First-principles data

Fe₁₈O₂₇·2H₂O (C2)
functional: r²SCAN+U+rVV10
maximum local magnetic moment: 3.93 μ_B
magnetic polarization J: 0.00 T
energy by which FM order is favored over the best competing order: -256 meV per magnetic atom

ZrAgO₃ (I4/mmm)
functional: r²SCAN
remark: the magnetic order is undecided
maximum local magnetic moment: 0.30 μ_B
magnetic polarization J: 0.13 T
absolute value of the spin polarization at EF: 46 %
energy by which FM order is favored over the best competing order: 0.0 meV per magnetic atom

HfSc₂Si (P6₃/mmc)
functional: r²SCAN
maximum local magnetic moment: 0.49 μ_B
magnetic polarization J: 0.35 T
absolute value of the spin polarization at EF: 36 %
energy by which FM order is favored over the best competing order: 5 meV per magnetic atom

SnAlMn₄Ge (P4/nmm)
functional: r²SCAN
remark: the magnetic order is undecided
maximum local magnetic moment: 3.90 μ_B
magnetic polarization J: 0.00 T
absolute value of the spin polarization at EF: 0.00 %
energy by which FM order is favored over the best competing order: -83.4 meV per magnetic atom

MnZr3N5 (C2/m)
functional: r²SCAN+rVV10
maximum local magnetic moment: 3.18 μ_B
magnetic polarization J: 0.00 T
absolute value of the spin polarization at EF: 0.00 %
energy by which FM order is favored over the best competing order: -45 meV per magnetic atom

RuSr₃O₅ (P4/mbm)
functional: HSE
remark: the magnetic order is undecided
maximum local magnetic moment: 1.04 μ_B
magnetic polarization J: 0.00 T

AgVO2(NO3) (P21/m)
functional: HSE06+D3
remark: the magnetic order is undecided
maximum local magnetic moment: 0.71 μ_B
magnetic polarization J: 0.11 T
energy by which FM order is favored over the best competing order: 0.0 meV per magnetic atom

Ag₂Cu₂O₅Se (P-1)
functional: r²SCAN+rVV10
maximum local magnetic moment: 0.58 μ_B
magnetic polarization J: 0.00 T
energy by which FM order is favored over the best competing order: -57 meV per magnetic atom

VAlBO₅ (Pnnm)
functional: r²SCAN+U
maximum local magnetic moment: 0.74 μ_B
magnetic polarization J: 0.00 T
energy by which FM order is favored over the best competing order: -7 meV per magnetic atom

AlCuMn₂ (C2/m)
functional: r²SCAN
maximum local magnetic moment: 3.51 μ_B
magnetic polarization J: 0.00 T
absolute value of the spin polarization at EF: 0.00 %
energy by which FM order is favored over the best competing order: -24 meV per magnetic atom

Al₂Ti₆N (I4/mmm)
functional: r²SCAN
remark: the magnetic order is undecided
maximum local magnetic moment: 0.10 μ_B
magnetic polarization J: 0.06 T
absolute value of the spin polarization at EF: 48 %
energy by which FM order is favored over the best competing order: 0.0 meV per magnetic atom

RhSc₂O₅ (R-3m)
functional: r²SCAN
remark: the magnetic order is undecided
maximum local magnetic moment: 0.28 μ_B
magnetic polarization J: 0.06 T
absolute value of the spin polarization at EF: 64 %
energy by which FM order is favored over the best competing order: 0.0 meV per magnetic atom

YSrO₂ (P2₁/m)
functional: r²SCAN
remark: the magnetic order is undecided
maximum local magnetic moment: 0.07 μ_B
magnetic polarization J: 0.00 T
absolute value of the spin polarization at EF: 24 %

OsLuTm₄Te₄ (P-1)
functional: r²SCAN+rVV10
remark: 4f moments left out
maximum local magnetic moment: 0.04 μ_B
magnetic polarization J: 0.02 T
absolute value of the spin polarization at EF: 22 %

AuCo₂Cu₂CaGe₂O₁₂ (Pnnn)
functional: r²SCAN
maximum local magnetic moment: 0.60 μ_B
magnetic polarization J: 0.06 T
energy by which FM order is favored over the best competing order: 27 meV per magnetic atom

WV₆Y (P4/nmm)
functional: r²SCAN
remark: the magnetic order is undecided
maximum local magnetic moment: 1.69 μ_B
magnetic polarization J: 0.03 T
absolute value of the spin polarization at EF: 0.00 %

NiP2O6 (C2/c)
functional: r²SCAN+U
maximum local magnetic moment: 1.75 μ_B
magnetic polarization J: 0.00 T
energy by which FM order is favored over the best competing order: -1 meV per magnetic atom

SnFe₂CdAg₄O₈ (P2/c)
functional: r²SCAN
maximum local magnetic moment: 3.92 μ_B
magnetic polarization J: 0.00 T
energy by which FM order is favored over the best competing order: -48 meV per magnetic atom

CeCoPN (P4/nmm)
functional: r²SCAN+rVV10
maximum local magnetic moment: 0.74 μ_B
magnetic polarization J: 0.00 T
absolute value of the spin polarization at EF: 0.00 %
energy by which FM order is favored over the best competing order: -5.9 meV per magnetic atom

CoFeO₅P (Pnma)
functional: r²SCAN+U
maximum local magnetic moment: 3.90 μ_B
magnetic polarization J: 0.00 T
energy by which FM order is favored over the best competing order: -73 meV per magnetic atom

GaAuTi₂ (Cmcm)
functional: r²SCAN
remark: the magnetic order is undecided
maximum local magnetic moment: 0.89 μ_B
magnetic polarization J: 0.00 T
absolute value of the spin polarization at EF: 0.00 %
energy by which FM order is favored over the best competing order: -3 meV per magnetic atom

RuBa₂O₆ (Cm)
functional: r²SCAN
maximum local magnetic moment: 1.17 μ_B
magnetic polarization J: 0.26 T
absolute value of the spin polarization at EF: 72 %
energy by which FM order is favored over the best competing order: 8 meV per magnetic atom

Fe4VSe5 (C2/m)
functional: r²SCAN+rVV10
maximum local magnetic moment: 3.25 μ_B
magnetic polarization J: 0.00 T
absolute value of the spin polarization at EF: 0.00 %

MoCa₃O₅ (P6₃/mmc)
functional: r²SCAN
remark: the magnetic order is undecided
maximum local magnetic moment: 0.92 μ_B
magnetic polarization J: 0.00 T
energy by which FM order is favored over the best competing order: -2 meV per magnetic atom